r²SCAN predicts that a neutral missing zinc atom (v_Zn) in Au₆ZnGa (C2/m) (vs. pure elements, 32 atoms/cell) (remark: doubtful: it includes the strain energy of another functional's geometry) has a ΔEf of 0.10 eV. r2SCAN+SOC gives a neutral missing tellurium atom (v_Te) (5-fold site) in CaLa₆Te₈ (I4/mmm) (vs. pure elements, 30 atoms/cell) (remark: doubtful: it includes the strain energy of another functional's geometry) a ΔEf of 4.56 eV. HSE gives neutral interstitial arsenic (Asᵢ) in In₆NPAs₄ (Pm) (vs. pure elements, 24 atoms/cell) (remark: doubtful: it includes the strain energy of another functional's geometry) a ΔEf of 1.19 eV. r²SCAN predicts that a neutral missing nitrogen atom (v_N) (site 6 of 8) in ordered In₀.₃₇₅Ga₀.₆₂₅N (Pm) (vs. pure elements, 32 atoms/cell) has a ΔEf of 2.68 eV. HSE predicts that a neutral missing iron atom (v_Fe) in Zr₄FeCo (I422) (vs. pure elements, 24 atoms/cell) (remark: doubtful: it includes the strain energy of another functional's geometry) has a ΔEf of 0.64 eV. GGA-PBEsol predicts that a neutral Cd-on-In antisite (site 2 of 2) in CdIn2SnO6 (R3) (30-atom cell, from the pure elements) has a ΔEf of 2.90 eV. vdW-DF2 predicts that a neutral Rh-on-Sb antisite (site 3 of 3) in La2Rh3AuSb4 (P-4m2) (30-atom cell, from the pure elements) (remark: doubtful: it includes the strain energy of another functional's geometry) has a ΔEf of 0.86 eV. r2SCAN+rVV10 predicts that neutral silicon on the platinum site (Si_Pt) in Nb₂PtSi₂ (P4/mbm) (vs. pure elements, 30 atoms/cell) (remark: doubtful: it includes the strain energy of another functional's geometry) has a ΔEf of 2.31 eV.